Formula  Space group  Method  Result
AuSn  No. 70  MS1  N(E) within ~0.2 eV of E$_{F}$ 0.471 states/eV per atom; total energy with respect to the P63/mmc structure 69.31 meV per atom
Ni$_{3}$Ge  No. 194  r2SCAN-L  N(E) within ~0.2 eV of E$_{F}$ 0.711 states/eV per atom
ScZr$_{5}$  No. 189  r2SCAN  N(E) within ~0.2 eV of E$_{F}$ 0.681 states/eV per atom
TiMo$_{7}$  No. 65  r2SCAN+D3(BJ)-ATM  N(E) within ~0.2 eV of E$_{F}$ 0.469 states/eV per atom